First-principles data

We ran r²SCAN+rVV10 on UMoO6 (R3) and found that its minimum optical vibrational frequency is -44 cm^-1 and its highest optical phonon frequency for q → 0 including the nonanalytic term is 910 cm^-1. When arsenolite (As4O6) (Fd-3m) is calculated with r2SCAN, the ion-clamped dielectric constant (r²SCAN) is 2.95. We ran r2SCAN on rhombohedral Ca2Pt3Ga (R-3m) and found that its magnetization M is 0.00 μB/atom. When orthorhombic AlSnO(BO3) (Pnma) is calculated with r²SCAN+rVV10, the volume per atom is 11.2 Å^3/atom.